Relaxed structures from a DFT study of the gas-phase protolysis Al(CH3)2F + HF → Al(CH3)F2 + CH4

They can include metastable forms and fragments. Learned potentials proposed many of the starting structures.

The reactants' complex (1 Al, 2 C, 2 F and 7 H atoms, singlet), relaxed in ωB97X-D3(BJ):
12
pbc="F F F"
Al 0.313 -0.134 -0.013
C 0.345 1.804 -0.101
H 0.999 2.175 -0.907
H 0.713 2.238 0.844
H -0.664 2.218 -0.269
C -0.907 -1.226 1.028
H -0.679 -1.159 2.106
H -1.953 -0.895 0.903
H -0.856 -2.291 0.75
F 1.79 -0.911 -0.455
F 0 -0.745 -2
H 0.899 -1.074 -1.886
